With MACE-MPA-0 (machine-learned potential), we obtain for monoclinic Cd8Se2Te3S3 (No. 6) a modulus of rigidity (Hill average) of 13.94 GPa, a VRH-averaged elastic modulus E of 37.55 GPa, a Poisson's ratio (Voigt–Reuss–Hill average) of 0.347, a polycrystalline longitudinal elastic wave velocity v_l of 3.397 km/s, a v_t (polycrystal) of 1.643 km/s and a Debye temperature from elastic constants of 175.2 K.
With DFT-PBE, we obtain for PbSi5N8 (R-3m) a modulus of rigidity (Hill average) of 179.5 GPa, a VRH-averaged elastic modulus E of 427.1 GPa, an elastic stiffness constant C11 of 509.8 GPa, an elastic stiffness constant C12 of 123.8 GPa and an elastic stiffness constant C13 of 85.91 GPa.
With DFT-PBE, we obtain for wurtzite indium monoarsenide (No. 186) a modulus of rigidity (Hill average) of 24.15 GPa, a VRH-averaged elastic modulus E of 62.09 GPa, an elastic stiffness constant C11 of 83.03 GPa, an elastic stiffness constant C12 of 35.44 GPa, an elastic stiffness constant C13 of 25.11 GPa and an elastic stiffness constant C33 of 97.23 GPa. In experiments on InAs (F-43m), the Young's modulus is 76 GPa (polycrystal). In experiments on InAs (zincblende, F-43m), the shear modulus is 31.4 GPa (isotropic polycrystal average).
With PET-OMat-S (machine-learned potential), we obtain for zincblende titanium(IV) carbide (No. 216) a modulus of rigidity (Hill average) of 50.42 GPa, a VRH-averaged elastic modulus E of 136.8 GPa, an elastic stiffness constant C11 of 204.5 GPa, an elastic stiffness constant C12 of 136.2 GPa and an elastic stiffness constant C44 of 65.44 GPa. Experimentally, TiC (NaCl type, Fm-3m) has a Young's modulus of 451 GPa (298 K). Experimentally, TiC (face centered cubic, Fm-3m) has a shear modulus of 186 GPa.
With EAM (force field), we obtain for trigonal CoNi2Cu (No. 156) a modulus of rigidity (Hill average) of 68.13 GPa, a VRH-averaged elastic modulus E of 177.4 GPa, an elastic stiffness constant C11 of 270.1 GPa, an elastic stiffness constant C12 of 127.6 GPa, an elastic stiffness constant C13 of 73.67 GPa and an elastic stiffness constant C33 of 261.5 GPa.
With MACE-MPA-0 (machine-learned potential), we obtain for In2Ga2P3Sb (Amm2) a modulus of rigidity (Hill average) of 27.71 GPa, a VRH-averaged elastic modulus E of 72.37 GPa, a Poisson's ratio (Voigt–Reuss–Hill average) of 0.306, a Vickers hardness H_V from an empirical formula of 4.184 GPa, a polycrystalline longitudinal elastic wave velocity v_l of 4.592 km/s and a v_t (polycrystal) of 2.428 km/s.
Calculations on 2H-carborundum with DFT-PBE yield a modulus of rigidity (Hill average) of 185.1 GPa, a VRH-averaged elastic modulus E of 430.6 GPa, an elastic stiffness constant C11 of 493.9 GPa, an elastic stiffness constant C12 of 100.8 GPa and an elastic stiffness constant C13 of 48.46 GPa. As measured, SiC (phase not stated) has a shear modulus of 190 GPa (ceramic) and a Young's modulus of 400 GPa (fibre).
Calculations on hexagonal Sc7GaN8 (No. 187) with PET-OMAD-S (machine-learned potential) yield a modulus of rigidity (Hill average) of 74.46 GPa, a VRH-averaged elastic modulus E of 194.2 GPa, a Poisson's ratio (Voigt–Reuss–Hill average) of 0.304, a polycrystalline longitudinal elastic wave velocity v_l of 8.135 km/s, a v_t (polycrystal) of 4.316 km/s and a Debye temperature from elastic constants of 612.5 K.
Calculations on NiSb3 (Im-3) with SevenNet-0 (machine-learned potential) yield a modulus of rigidity (Hill average) of 15.73 GPa, a VRH-averaged elastic modulus E of 44.13 GPa, an elastic stiffness constant C11 of 106.0 GPa, an elastic stiffness constant C12 of 60.73 GPa, an elastic stiffness constant C44 of 12.29 GPa and a Poisson's ratio (Voigt–Reuss–Hill average) of 0.403.
With DFT-PBEsol, we obtain for Sn3SSe2 (Immm) a modulus of rigidity (Hill average) of 30.01 GPa, a VRH-averaged elastic modulus E of 76.76 GPa, a Poisson's ratio (Voigt–Reuss–Hill average) of 0.279, a polycrystalline longitudinal elastic wave velocity v_l of 4.108 km/s, a v_t (polycrystal) of 2.274 km/s and a Debye temperature from elastic constants of 254.4 K.
With SevenNet-l3i5 (machine-learned potential), we obtain for monoclinic ZrHf3O8 (No. 8) a modulus of rigidity (Hill average) of 47.98 GPa, a VRH-averaged elastic modulus E of 131.1 GPa, a Poisson's ratio (Voigt–Reuss–Hill average) of 0.366, a polycrystalline longitudinal elastic wave velocity v_l of 5.689 km/s, a v_t (polycrystal) of 2.612 km/s and a Debye temperature from elastic constants of 356.5 K.
With Tersoff (force field), we obtain for 2H-SiGe a modulus of rigidity (Hill average) of 56.95 GPa, a VRH-averaged elastic modulus E of 140.0 GPa, a relative total energy (Imm2 phase taken as zero) of 2.63 meV/atom, a Poisson's ratio (Voigt–Reuss–Hill average) of 0.230, a Vickers hardness H_V from an empirical formula of 8.599 GPa and a polycrystalline longitudinal elastic wave velocity v_l of 6.424 km/s.